DFT results

formula; system; theory; remark; ΔE for O scavenging from this site into an inner N site of the electrode, displaced N towards or into the interface (negative if favourable) [eV]
an O vacancy in a stack of amorphous Al2O3 between TiN(001) electrodes; 3.8 Å from the electrode's outer plane at interface 1, in the amorphous Al2O3, at a site bonded to 3 Al, 8.6×10¹³ per cm²; HSE06; "one site in one model; includes a wider rearrangement of the stack; not checked against measurements"; 5.51